α-Al₂O₃ (R3̄c), Tc-on-Al substitution, net spin 2 μB at charge +2 and 3 μB at charge +1 by HISS (remark: such values missed their lab check) => Franck–Condon relaxation energy in charge state +2 after a vertical transition from charge state +1 1.15 eV, mean number of phonons emitted (Huang–Rhys factor) on relaxing in charge state +2 from the charge +1 geometry 14, 1D effective phonon energy ħΩ, charge +2, +2/+1 CCD 75 meV, Franck–Condon relaxation energy in charge state +1 after a vertical transition from charge state +2 1.31 eV, mean number of phonons emitted (Huang–Rhys factor) on relaxing in charge state +1 from the charge +2 geometry 15, 1D effective phonon energy ħΩ, charge +1, +2/+1 CCD 77 meV
beta-N₄Si₃, Si-on-N antisite defect neighboring a Mg-on-Si substitution, on the N site with 3 Si neighbours at a mean 1.73 Å, net spin 0 μB at charge +1 and 1 μB at charge 0 by r²SCAN (remark: such values missed their lab check) => Franck–Condon relaxation energy in charge state +1 after a vertical transition from charge state 0 0.90 eV, mean number of phonons emitted (Huang–Rhys factor) on relaxing in charge state +1 from the charge 0 geometry 21, 1D effective phonon energy ħΩ, charge +1, +1/0 CCD 36 meV, Franck–Condon relaxation energy in charge state 0 after a vertical transition from charge state +1 0.94 eV, mean number of phonons emitted (Huang–Rhys factor) on relaxing in charge state 0 from the charge +1 geometry 21, 1D effective phonon energy ħΩ, charge 0, +1/0 CCD 38 meV
α-quartz SiO2 (P3221), C on Si's site next to interstitial H, net spin 1 μB at charge 0 and 0 μB at charge -1, in a metastable form at charge 0 by r²SCAN (remark: one charge is never the lowest (negative U); such values missed their lab check) => Franck–Condon relaxation energy in charge state 0 after a vertical transition from charge state -1 2.10 eV, mean number of phonons emitted (Huang–Rhys factor) on relaxing in charge state 0 from the charge -1 geometry 19, 1D effective phonon energy ħΩ, charge 0, 0/-1 CCD 108 meV, Franck–Condon relaxation energy in charge state -1 after a vertical transition from charge state 0 2.87 eV, mean number of phonons emitted (Huang–Rhys factor) on relaxing in charge state -1 from the charge 0 geometry 30, 1D effective phonon energy ħΩ, charge -1, 0/-1 CCD 92 meV
4H-CSi, Si-on-C antisite defect neighboring a Ge-on-Si substitution, on the hexagonal site of Si and the quasi-cubic site of C, net spin 1 μB at charge +1 and 0 μB at charge 0 by r²SCAN (remark: the same atoms are lower as another defect; such values missed their lab check) => Franck–Condon relaxation energy in charge state +1 after a vertical transition from charge state 0 0.19 eV, mean number of phonons emitted (Huang–Rhys factor) on relaxing in charge state +1 from the charge 0 geometry 2.6, 1D effective phonon energy ħΩ, charge +1, +1/0 CCD 52 meV, Franck–Condon relaxation energy in charge state 0 after a vertical transition from charge state +1 0.27 eV, mean number of phonons emitted (Huang–Rhys factor) on relaxing in charge state 0 from the charge +1 geometry 3.6, 1D effective phonon energy ħΩ, charge 0, +1/0 CCD 63 meV
rock-salt MgO, Cd-on-Mg substitution, net spin 1 μB at charge +1 and 0 μB at charge 0 by DD-r2SCAN (remark: such values missed their lab check) => Franck–Condon relaxation energy in charge state +1 after a vertical transition from charge state 0 0.89 eV, mean number of phonons emitted (Huang–Rhys factor) on relaxing in charge state +1 from the charge 0 geometry 12, 1D effective phonon energy ħΩ, charge +1, +1/0 CCD 62 meV, Franck–Condon relaxation energy in charge state 0 after a vertical transition from charge state +1 1.00 eV, mean number of phonons emitted (Huang–Rhys factor) on relaxing in charge state 0 from the charge +1 geometry 13, 1D effective phonon energy ħΩ, charge 0, +1/0 CCD 68 meV
baddeleyite-type HfO₂, H interstitial defect neighboring an Y-on-Hf substitution, net spin 0 μB at charge 0 and 1 μB at charge -1 by DD-r2SCAN (remark: one charge is never the lowest (negative U); from an extrapolated curve; such values missed their lab check) => Franck–Condon relaxation energy in charge state -1 after a vertical transition from charge state 0 0.90 eV, mean number of phonons emitted (Huang–Rhys factor) on relaxing in charge state -1 from the charge 0 geometry 24
beta-Ga₂O₃ (C2/m), Se-on-O substitution, on the O site with 4 Ga neighbours at a mean 2.01 Å, net spin 0 μB at charge +4 and 1 μB at charge +3, in a metastable form at charge +3 by DD-r2SCAN (remark: it has rearranged away from the named sites; one charge is never the lowest (negative U); an unsure charge correction; from an extrapolated curve; such values missed their lab check) => Franck–Condon relaxation energy in charge state +3 after a vertical transition from charge state +4 2.38 eV, mean number of phonons emitted (Huang–Rhys factor) on relaxing in charge state +3 from the charge +4 geometry 58
wurtzite GaN (P63mc), Mg on Ga's site next to Zn on Ga's site, net spin 2 μB at charge 0 and 1 μB at charge -1 by HSE (remark: depends on the cell's size; such values missed their lab check) => Franck–Condon relaxation energy in charge state 0 after a vertical transition from charge state -1 0.16 eV, mean number of phonons emitted (Huang–Rhys factor) on relaxing in charge state 0 from the charge -1 geometry 2.4, 1D effective phonon energy ħΩ, charge 0, 0/-1 CCD 24 meV, Franck–Condon relaxation energy in charge state -1 after a vertical transition from charge state 0 0.19 eV, mean number of phonons emitted (Huang–Rhys factor) on relaxing in charge state -1 from the charge 0 geometry 2.8, 1D effective phonon energy ħΩ, charge -1, 0/-1 CCD 37 meV
diamond cubic Si (Fd-3m), interstitial N next to interstitial O, net spin 0 μB at charge +1 and 1 μB at charge 0 by HSE (remark: one charge is never the lowest (negative U); from an extrapolated curve; such values missed their lab check) => Franck–Condon relaxation energy in charge state 0 after a vertical transition from charge state +1 0.33 eV
rutile O₂Ti (P4₂/mnm), Ni-on-Ti substitution, net spin 0 μB at charge 0 and 1 μB at charge -1 by HISS (remark: the same atoms are lower as another defect; the spin is unsure; a lower electronic state was found; depends on the cell's size; such values missed their lab check) => Franck–Condon relaxation energy in charge state 0 after a vertical transition from charge state -1 1.13 eV, mean number of phonons emitted (Huang–Rhys factor) on relaxing in charge state 0 from the charge -1 geometry 25, 1D effective phonon energy ħΩ, charge 0, 0/-1 CCD 39 meV, Franck–Condon relaxation energy in charge state -1 after a vertical transition from charge state 0 1.20 eV, mean number of phonons emitted (Huang–Rhys factor) on relaxing in charge state -1 from the charge 0 geometry 26, 1D effective phonon energy ħΩ, charge -1, 0/-1 CCD 41 meV
diamond (C), substitutional Li, net spin 1 μB at charge -2 and 0 μB at charge -3 by HISS (remark: an unsure charge correction; such values missed their lab check) => Franck–Condon relaxation energy in charge state -2 after a vertical transition from charge state -3 0.18 eV, mean number of phonons emitted (Huang–Rhys factor) on relaxing in charge state -2 from the charge -3 geometry 1.9, 1D effective phonon energy ħΩ, charge -2, -2/-3 CCD 93 meV, Franck–Condon relaxation energy in charge state -3 after a vertical transition from charge state -2 0.20 eV, mean number of phonons emitted (Huang–Rhys factor) on relaxing in charge state -3 from the charge -2 geometry 1.9, 1D effective phonon energy ħΩ, charge -3, -2/-3 CCD 104 meV
wurtzite AlN (P63mc), Al on N's site, net spin 0 μB at charge +4 and 1 μB at charge +3 by r²SCAN (remark: the same atoms are lower as another defect; one charge is never the lowest (negative U); an unsure charge correction; such values missed their lab check) => Franck–Condon relaxation energy in charge state +4 after a vertical transition from charge state +3 1.41 eV, Franck–Condon relaxation energy in charge state +3 after a vertical transition from charge state +4 1.12 eV
cubic O₃Y₂ (Ia3̄), Ni-on-Y substitution, on the Y site with 6 O neighbours at a mean 2.28 Å, net spin 0 μB at charge +1 and 1 μB at charge 0 by HSE (remark: a lower electronic state was found; such values missed their lab check) => Franck–Condon relaxation energy in charge state +1 after a vertical transition from charge state 0 1.41 eV, mean number of phonons emitted (Huang–Rhys factor) on relaxing in charge state +1 from the charge 0 geometry 31, 1D effective phonon energy ħΩ, charge +1, +1/0 CCD 41 meV, Franck–Condon relaxation energy in charge state 0 after a vertical transition from charge state +1 1.40 eV, mean number of phonons emitted (Huang–Rhys factor) on relaxing in charge state 0 from the charge +1 geometry 40, 1D effective phonon energy ħΩ, charge 0, +1/0 CCD 31 meV
ZB AsGa, As self-interstitial, net spin 0 μB at charge +1 and 1 μB at charge 0, in a metastable form at charge +1 by HSE (remark: such values missed their lab check) => Franck–Condon relaxation energy in charge state +1 after a vertical transition from charge state 0 0.17 eV, mean number of phonons emitted (Huang–Rhys factor) on relaxing in charge state +1 from the charge 0 geometry 14, 1D effective phonon energy ħΩ, charge +1, +1/0 CCD 11 meV, Franck–Condon relaxation energy in charge state 0 after a vertical transition from charge state +1 0.18 eV, mean number of phonons emitted (Huang–Rhys factor) on relaxing in charge state 0 from the charge +1 geometry 14, 1D effective phonon energy ħΩ, charge 0, +1/0 CCD 12 meV
zinc-blende CdTe (F-43m), Ge on Cd's site, net spin 0 μB at charge +2 and 1 μB at charge +1 by HSE (remark: such values missed their lab check) => Franck–Condon relaxation energy in charge state +2 after a vertical transition from charge state +1 0.37 eV, mean number of phonons emitted (Huang–Rhys factor) on relaxing in charge state +2 from the charge +1 geometry 26, 1D effective phonon energy ħΩ, charge +2, +2/+1 CCD 14 meV, Franck–Condon relaxation energy in charge state +1 after a vertical transition from charge state +2 0.39 eV, mean number of phonons emitted (Huang–Rhys factor) on relaxing in charge state +1 from the charge +2 geometry 29, 1D effective phonon energy ħΩ, charge +1, +2/+1 CCD 13 meV
hafnon (HfO₄Si), Co-on-Hf substitution, net spin 5 μB at charge 0 and 4 μB at charge -1 by HSE (remark: such values missed their lab check) => Franck–Condon relaxation energy in charge state 0 after a vertical transition from charge state -1 0.84 eV, mean number of phonons emitted (Huang–Rhys factor) on relaxing in charge state 0 from the charge -1 geometry 22, 1D effective phonon energy ħΩ, charge 0, 0/-1 CCD 28 meV, Franck–Condon relaxation energy in charge state -1 after a vertical transition from charge state 0 1.27 eV, mean number of phonons emitted (Huang–Rhys factor) on relaxing in charge state -1 from the charge 0 geometry 32, 1D effective phonon energy ħΩ, charge -1, 0/-1 CCD 34 meV